Computed values

clean Ru(0001), reaction HfCl4 → HfCl3* + Cl* at a full inhibitor layer of trimethoxy(propyl)silane (bound by Si(nPr)(OMe)3 → SiC6H15O3* + ½ H2; 1.9 per nm²), 1.57 nm² cell by rev-vdW-DF2//r²SCAN+rVV10 (remark: not checked against measurements; the inhibitors move aside, over an unknown barrier) => energy of the adsorbed products relative to the separated reactants -1.65 eV
loss of one F atom from adsorbed SiClF3 to the surface, forming SiClF2* and F*, on Si-terminated WSi2(112) in the tetragonal phase by RPBE//rev-vdW-DF2 (remark: not checked against measurements) => reaction energy with each species adsorbed separately -1.05 eV
reaction Rh(EtCp)(CO)2* + O* → Rh(CO)2* + cyclo[C(CH2CH3)(O)CHCHCHCH]* on Rh(111) by r²SCAN+rVV10//rev-vdW-DF2 (remark: this method puts whole depositions too far uphill; the slab's lower magnetic state isn't used) => reaction energy with each species adsorbed separately 0.21 eV
Si(100)-(2×1):H with one H per dimer atom, reaction Si-H* + Mo(cht)(CO)3 → Si-Mo(CO)3(cht·H)* (Mo(cht)(CO)3 = tricarbonyl(cycloheptatriene)molybdenum), 1.18 nm² cell by r²SCAN+rVV10 (remark: not checked against measurements) => energy of the adsorbed products relative to the separated reactants -0.27 eV
the reaction Mo(PhMe)* → Mo(cyclo[C(CH2)CHCHCHCHCH])* + H* on Mo(110) by r²SCAN+rVV10//rev-vdW-DF2 (remark: this method puts whole depositions too far uphill) => reaction energy with each species adsorbed separately -0.88 eV
CH2NH(ads) → CH2N(ads) + H(ads) on NiSi(111) with mixed Ni/Si termination by optB88-vdW//rev-vdW-DF2 (remark: not checked against measurements) => reaction energy with each species adsorbed separately -0.10 eV
amorphous SiO2 with 4.1 OH/nm², reaction O-H* + MoCl5 → O-MoCl4* + HCl at a full inhibitor layer of butylphosphonic acid (bound by BuPO3H2 + OH* → PC4H10O3* + H2O; 3.4 per nm²), less one molecule per cell,, 1.45 nm² cell by r²SCAN+rVV10 (remark: not checked against measurements; one patch of a glass that a learned potential made; the slab has a lower form) => energy of the adsorbed products relative to the separated reactants -0.95 eV
a-Si3N4 slab terminated by NH2 (4.3 nm⁻²) and NH (4.3 nm⁻²), reaction NH2* + APTES → C9H22NO3Si* + NH3 (APTES = (3-aminopropyl)triethoxysilane), 1.16 nm² cell by ωB97M-V//r²SCAN+rVV10 (remark: not checked against measurements; its edge-sharing tetrahedra may be unusually reactive; one patch of a glass that a learned potential made; the slab has a lower form) => energy of the adsorbed products relative to the separated reactants -1.41 eV, ΔE, separated reactants → separated products -0.93 eV, energy cost of desorbing the volatile by-product 0.48 eV
Al(C2H5)Cl(ads) → Al(C2H5)(ads) + Cl(ads) on RhAl(110) with mixed Al/Rh termination by optB88-vdW//rev-vdW-DF2 (remark: this method puts whole depositions too far uphill) => reaction energy with each species adsorbed separately 0.05 eV
the reaction CH3CH2CH2CH3* → CH3CH2CH2CH2* + H* on N/Ti-terminated TiN(100) by rev-vdW-DF2 (remark: not checked against measurements) => reaction energy with each species adsorbed separately 1.08 eV
decomposition of adsorbed CCC to adsorbed C2 and adsorbed atomic carbon on Si-terminated Mo3Si(110) by RPBE//rev-vdW-DF2 (remark: not checked against measurements) => reaction energy with each species adsorbed separately 0.32 eV
surface reaction SiBr3N(CH3)2* → N(CH3)2* + SiBr3* on the Si termination of TiSi(210) indexed with b < c < a by rev-vdW-DF2 (remark: not checked against measurements) => reaction energy with each species adsorbed separately -1.23 eV